First-principles data

Q: What does HSE06 give for an As dangling bond backed by one each of Al, Ga and In, with an O atom added, near the interface of Al2O3 on As-terminated In0.5Ga0.5As(001) (0.8 Å into the In0.5Ga0.5As from interface 2, the lower As-terminated (001) face of In0.5Ga0.5As against Al2O3) (remark: one site in one model; a lower structure may be missing; the passivant also bonds to other atoms; this method missed its lab check)?
A: The +1/-1 trap level above the In0.5Ga0.5As valence band edge is 0.42 eV.

Task: estimate the r2SCAN result for an As vacancy near the interface of pseudomorphic In0.5Al0.5As on In0.5Ga0.5As(001) (2.2 Å into the In0.5Al0.5As from interface 1, at a site bonded to 2 Al + 2 In) (remark: one site in one model; one charge is only metastable; the same calculation in HSE06 missed its lab check).
Answer: +3/+1 trap level above the In0.5Ga0.5As valence band edge -0.54 eV, +1/0 trap level above the In0.5Ga0.5As valence band edge 0.58 eV, +1/-1 trap level above the In0.5Ga0.5As valence band edge 0.53 eV and 0/-1 trap level above the In0.5Ga0.5As valence band edge 0.48 eV